Simulation summary

Calculations on SrCaScRuO6 (space group P2_1, monoclinic) with HSE06 yield a mean altermagnetic splitting in HSE06 of 0.023 eV.
Calculations on Cs4Cu5In2HfF24 (space group P-1, triclinic) with r²SCAN+U yield a volume of 17 Å³/atom.
Calculations on FeCoB (space group P4/mbm, tetragonal) with r2SCAN yield a net moment of 1.2 μB/atom.
Calculations on In2TeO6 (space group Pbcn) (no spin) with r2SCAN yield a volume of 12 Å³/atom.
Calculations on Fe2GeSi (space group P2_1, monoclinic) with r2SCAN yield a net moment of 0.0 μB/atom. As measured, FeSi0.5Ge0.5 (alloy, cubic FeSi type, P213) has a saturation moment per atom of 0.1 μB (polycrystal, 5 K, spontaneous moment, SQUID magnetometry).
Calculations on Ru3Se5F2 (space group P21) with r²SCAN+rVV10 yield an energy of formation of -0.8 eV/atom.
With r2SCAN, we obtain for a (111)-oriented LiBa2BrO6 surface (space group Fm-3m, cubic) a surface energy of 0.6 J/m2.
Calculations on ScF3 (space group P-31c, trigonal) with HSE06 yield a calculated least direct gap of 9.14 eV.
Calculations on Pb2ScOsO6 (space group C2/m) with HSE06 yield a calculated band gap of 1.5 eV.
Calculations on LiCuO2 (space group C2/m, monoclinic) with r²SCAN+U+rVV10 yield a net moment of 0.0 μB/atom.
With r2SCAN, we obtain for Sr2MgO2(SO4) (space group Pmma) a volume of 13 Å³/atom.
Calculations on the (011) surface of MnCo (space group Imma) with r2SCAN yield a surface energy of 2.0 J/m2.
Calculations on KCaLaGd2Y2O5Cl6 (space group Cm, monoclinic) with r2SCAN yield an energy of formation of -3.1 eV/atom.
With r2SCAN, we obtain for h-W2N3 a volume of 12 Å³/atom.
With r2SCAN, we obtain for a (111)-oriented TlAgHg2Si2O2F12 surface (space group P1, triclinic) (remark: may be polar) a surface energy of 0.4 J/m2.
Calculations on Na2Mn2Si2O7 (space group P2_1/c, monoclinic) with r²SCAN+U yield a gain of the lowest order found, collinear or not, over the try's own of 0.0 meV per magnetic atom, a gain of a non-collinear order with the crystal held of 0.0 meV per magnetic atom, a gain of a non-collinear order over the lowest collinear one of 0.0 meV per magnetic atom, a gain of a non-coplanar order over the lowest flat or collinear one of 0.0 meV per magnetic atom, a lead of the lowest order, collinear or not, over parallel spins of 17 meV per magnetic atom and a magnetisation with spins free to turn of 0.00 T.
With r²SCAN+rVV10, we obtain for PbAuInO5 (space group P-1) a calculated least direct gap of 0.51 eV.
With r²SCAN+rVV10, we obtain for AuSbO (space group P-1, triclinic) a net moment of 0.0 μB/atom.
With r2SCAN, we obtain for MnFeCo2 (space group P4/mmm, tetragonal) a shear modulus of 124 GPa and a Young's modulus of 310 GPa.
Calculations on Os3IrB4 (space group P-6m2) with r2SCAN yield a density of 16.10 g/cm³, an energy above competing phases of 20 meV/atom, a cohesive energy of 7.28 eV/atom and a states at Fermi level of 0.24 per eV per atom.
With r2SCAN, we obtain for Cd3InCr8AsSe3S12 (space group Pm, monoclinic) an energy above competing phases of 25 meV/atom.
Calculations on Bi2CuCoO6 (space group P2_1/c, monoclinic) with r²SCAN+U+rVV10 yield a volume of 12 Å³/atom.
With r²SCAN+U, we obtain for TiV2O4 (space group Fmm2, orthorhombic) a density of 4.81 g/cm³.
Calculations on GeRu2O5 (space group Pmn2_1, orthorhombic) with r2SCAN (remark: the magnetic order is undecided) yield a net moment of 0.1 μB/atom.
With PBEsol, we obtain for a (20-21)-oriented Mn2AlC surface (space group P6_3/mmc, hexagonal) a surface energy of 2.1 J/m2.
With r2SCAN, we obtain for a (10-2)-oriented V2Mn3C3 surface (space group C2/m, monoclinic) a work function of 4.1 eV.
With r2SCAN, we obtain for Zr2TiN4 (space group C2/m, monoclinic) a volume of 12 Å³/atom.
Calculations on the (10-17) surface of calcite-type ScBO3 (space group R-3c) with r2SCAN yield a surface energy of 1.2 J/m2.
With r2SCAN, we obtain for LiWN2 (space group P6_3/mmc, hexagonal) a volume of 10 Å³/atom.
Calculations on Li2HfTeO6 (space group Pnn2) with r²SCAN+rVV10 yield a volume of 11 Å³/atom.
Calculations on MgBe8P6 (space group R-3m) with r2SCAN yield a calculated band gap of 0.0 eV.
Calculations on CuFe3O5 (space group P-62m) with r²SCAN+U yield an angle between the nearest spins that lie on no one line of 120 °, a magnetisation with spins free to turn of 0.00 T and a net moment per magnetic atom with spins free to turn of 0.00 μB.